Computed values

Formula  Theory  Total energy change from the initial state [eV]
Si: silicon with 1 Al, 1 Si and 1 H added, in charge state +2, structure c7b8d5  Ours   (PBEsol)  -0.68